Computed values

Calculations on CaAg2SiSeS3 (P1, #1) with PBEsol (remark: doubtful: the gap is so narrow that the bands may be inverted) yield a hole effective mass m_h* harmonically averaged over directions of 0.335 m₀.

Calculations on CsCu2BiCl6 (R-3, #148) with PBEsol (remark: doubtful) yield a hole effective mass m_h* harmonically averaged over directions of 2.617 m₀.